{"compound": "Ru substituting for Al at the coincidence interface of Al-terminated θ-CuAl2(001) with Ta-terminated WC-type TaN(0001)", "system": "one solute atom per 1.08 nm², matched at 3:15 surface cells, rotated by 15°, TaN strained by 0.1% and -3.7%", "method": "DFT-r2SCAN", "remark": "not checked against measurements; an idealized interface, with no sites tried inside the TaN", "minimum segregation energy over all sites, relative to a substitutional site in bulk CuAl2 (negative if bound) [eV]": -1.12}
{"compound": "HfO2/SiO2 on Si0.75Ge0.25(001) strained to Si", "system": "O atom (bonded to 1 Si at 1.63 Å and 1 Hf at 1.96 Å with an angle of 128°; 4.2 Å from the defect's centre; 2.0 Å into the amorphous SiO2 from the SiO2/HfO2 interface nearest the channel's upper face) at a Si dangling bond (backed by two Si and one Ge) with added Cl (charge 0; 0.5 Å into the amorphous SiO2 from the Si0.75Ge0.25/SiO2 interface at the channel's upper face) in a stack", "method": "PBEsol ΔSCF on HSE06 geometries", "remark": "atoms' shifts narrowly missed their lab check; one small model of the interface; the alloy is an ordered stand-in; a final state kept from drawing electrons into an empty level", "O 1s binding energy shift with respect to the average peak position within the amorphous SiO2 on top of the channel without the defect [eV]": -0.74, "O 1s initial-state shift relative to the mean line in the amorphous SiO2 atop the channel, without the defect [eV]": -0.18, "relaxation (final-state) component of the O 1s BE shift with respect to the mean line in the undefected amorphous SiO2 on the channel's upper face [eV]": -0.56}
{"compound": "the reaction HCOOH* → HCO* + OH* on Mo(110) precovered with 5.3 I per nm²", "system": "1.12 nm² cell", "method": "r²SCAN+rVV10//rev-vdW-DF2", "remark": "the same calculation in rev-vdW-DF2 missed its lab check on clean surfaces' barriers; the layer rearranges into a higher form than its reference, and a lower one may exist", "energy barrier for the surface reaction from the adsorbed initial state [eV]": 0.30, "reverse activation barrier from the separately adsorbed products [eV]": 1.65, "ETS(covered) − ETS(clean), both relative to the gas phase [eV]": 0.87}
{"compound": "zincblende SiGe", "space_group": "F-43m", "system": "vacancy on the Ge sublattice adjacent to an O interstitial defect, an ordered alloy, net spin 1 μB at charge -1 and 0 μB at charge -2", "method": "DFT-r2SCAN", "remark": "the same atoms are lower as another defect", "total mass-weighted distortion ΔQ (-1/-2) [amu^½ Å]": 2.27, "largest atom displacement on changing charge state, -1/-2 [Å]": 0.13}
{"compound": "PtCl2(CO)2 + Al(C2H5)3 → Pt(C2H5)Cl(CO)2 + Al(C2H5)2Cl (gas-phase ligand exchange)", "method": "r²SCAN-D4//ωB97X-D3(BJ)", "remark": "not checked against measurements", "ΔH of reaction at 298 K [kJ mol⁻¹]": -122.0}
{"compound": "an antiparallel bilayer of GaSe-type AlSe on SnS2 sliding from AbC AccA to AbC BaaB stacking", "system": "sites lettered from the bottom, anions in capitals, strained to a common lattice", "method": "optB86b-vdW", "remark": "not checked against measurements", "unit-cell parameter [Å]": 3.710, "change in the electrostatic potential offset (upper vacuum plateau minus lower) [mV]": -73.2, "switchable 2D polarization (half the absolute change in out-of-plane dipole moment per unit area) [pC/m]": 0.324}
{"compound": "aqueous-phase Hf–O bond scission in the cluster model Hf(OH)3–OZr(OH)3 of doped or mixed HfO2, etchant HF2⁻", "system": "3 further explicit waters, etchant at 1 mol/L, a path on which the metal first binds the new group", "method": "ωB97M-V/SMD//B3LYP-D4", "remark": "this method missed its lab check; includes the metal's uptake of water; the metal may hold too few waters; forms with a further bridge, which can be much lower, were left out", "free energy of the pre-reaction complex with respect to the isolated reactants at 25 °C [kJ mol⁻¹]": -70.8, "ΔG at 25 °C from the separated reactants to the first transition state (Hf–F bond formation with hydrogen transfer) [kJ mol⁻¹]": -62.4, "G(first intermediate) − G(separated reactants) at 25 °C (intermediate with the bond intact and a new non-water group on the metal) [kJ mol⁻¹]": -135.3, "Gibbs free energy of TS2 (Hf–F bond formation) relative to the separated reactants at 25 °C [kJ mol⁻¹]": -103.0, "ΔG(separated reactants → Int2) at 25 °C, with the bond still intact and a new ligand other than water on the metal [kJ mol⁻¹]": -174.4, "Gibbs free energy of TS3 (Hf-O bond cleavage) relative to the separated reactants at 25 °C [kJ mol⁻¹]": -119.7}
{"compound": "wurtzite GaN", "system": "Be at the Ga position adjacent to a F interstitial defect, charge 0, C1 symmetry, local vibrational mode: the highest of 5", "method": "DFT-r2SCAN", "remark": "may lie within the host's longitudinal optical band", "ω_harm [cm⁻¹]": 774, "ν̃_harm (¹⁴N → ¹⁵N at an N 1.80 Å from the defect Be) [cm⁻¹]": 763}
{"compound": "a-InZnO (In:Zn = 1:3)", "system": "H atom (neighbours Zn at 1.59 Å (which has 3 O), Zn at 1.72 Å (3 O); nearest O at 2.42 and 2.46 Å) at interstitial H (charge -1; as H on metal; nearest metals Zn at 1.6 Å, Zn at 1.7 Å, In at 3.0 Å, Zn at 3.0 Å and In at 3.1 Å)", "method": "HSE06 on r²SCAN geometries", "remark": "such values missed their lab check, which had only other elements; a learned potential made the glass; the structure isn't a minimum in HSE06; usually not the lowest form at this charge; the sign means little, as η is near 1", "²H QCC (C_Q) [MHz]": 0.049, "EFG asymmetry parameter η": 0.95}
{"compound": "In(CH3)3 on bare Re(0001)", "system": "coverage 0.95 per nm², reacted: split into InCH3 (on Re) and 2 × CH3 (on Re), 2 In-C bonds opened", "method": "vdW-DF2", "remark": "the same calculation in r2SCAN+rVV10 missed its lab check", "reactive adsorption energy relative to the gas-phase molecule (negative = exothermic) [eV]": -1.99}
{"compound": "an extra Au atom in amorphous Si2N2O", "system": "charge 0, mean over cells' lowest sites", "method": "DD-PBE0 on r²SCAN geometries", "remark": "not checked against measurements; a learned potential made the glass; charge or spin leaves the guest in some cells", "solution energy relative to an isolated Au atom [eV]": -0.18}
{"compound": "hydroxylated alpha-Al2O3 (0001) carrying 15.3 × 10¹⁴ bridging OH/cm²", "system": "band of the rock of CH3 bonded to Si (the 3rd highest in wavenumber of 3 such; one mode per cell) at the reacting site after the step O-H* + O-SiMe2(NMe2)* → (O)2SiMe2* + HNMe2 (earlier: SiMe2(NMe2)2 binds at O-H and loses NMe2 as HNMe2), 1.4 nm² cell", "method": "rev-vdW-DF2", "remark": "such values missed their lab check in r2SCAN+rVV10; the product may have lower forms", "harmonic vibrational wavenumber ν̃ [cm⁻¹]": 684}
{"compound": "atomic H adsorbed on Si-terminated IrSi(011) (axes b < a < c) precovered with 5.1 Cl per nm²", "system": "1.57 nm² cell", "method": "rev-vdW-DF2", "nearest-neighbour H_ads–Ir_surf distance [Å]": 1.60}
{"compound": "GeSi3", "space_group": "P-4m2", "system": "interstitial Au, an ordered alloy", "method": "DD-RSH-CAM", "remark": "a lower state may be missing; spin-orbit coupling matters here, and is left out; less sure for a partly filled d or f shell; a charge may not be stable; this method missed its lab check", "donor ionization energy (+/0) [eV]": 0.19, "Ec − ε(0/-) [eV]": 0.06}
{"compound": "α-quartz SiO2", "system": "Os at the Si position, charge +2, spin 1, about C2 symmetry, nucleus: Si with 4 O at 1.58 to 1.72 Å, 3.27 Å from the atom with the most spin, mean of 2 alike", "method": "DD-PBE0 on HSE06 geometries", "remark": "the ground state is unsure", "integrated spin magnetization in the atom's Voronoi volume [electrons]": 0.004}
{"compound": "a-GaZnO (Ga:Zn = 1:2)", "system": "O atom (bonded to 1 Ga and 2 Zn at 1.82 to 1.94 Å), defect-free, quenched sample 6", "method": "HSE06 on r²SCAN geometries", "remark": "such values missed their lab check; a learned potential made the glass", "¹⁷O quadrupole coupling constant (C_Q) [MHz]": 4.86}